First-principles data

MnP-type NiSi, +4.5% biaxial strain in the (001) plane; r2SCAN; resistivity at 300 K: 10.9 μΩ cm [lab value: unstrained NiSi (Pnma): resistivity 10.5 μΩ cm (298 K)]
4H-Au (P6₃/mmc, No. 194), started as P63/mmc; PBEsol; resistivity at 300 K: 2.7 μΩ cm [lab value: Au (Fm-3m): resistivity 2.4 μΩ cm (300 K)]
BaLaTe₂ (R3̄m, No. 166); r2SCAN; resistivity at 300 K: 33.1 μΩ cm
ZrRuNiMg (F-43m); r2SCAN; resistivity at 300 K: 16.8 μΩ cm
La2PtAl3 (R-3m); PBEsol; resistivity at 300 K: 32.1 μΩ cm
LaTiC (Pmmn); r2SCAN; resistivity at 300 K: 89.9 μΩ cm
LaN₂ (C2/c, No. 15); PBEsol; resistivity at 300 K: 19.5 μΩ cm
Ta₄CN (C2/m, No. 12); r2SCAN; resistivity at 300 K: 16.8 μΩ cm
TiAuB (P3̄m1, No. 164); PBEsol; resistivity at 300 K: 35.3 μΩ cm
ordered Ta₁.₅Nb₀.₅N (P3m1, No. 156); r2SCAN; resistivity at 300 K: 18.8 μΩ cm
Sr₂PdAgP₂ (P6̄m2, No. 187); PBEsol; resistivity at 300 K: 17.0 μΩ cm
TiP-type ZrP; r2SCAN; resistivity at 300 K: 29.2 μΩ cm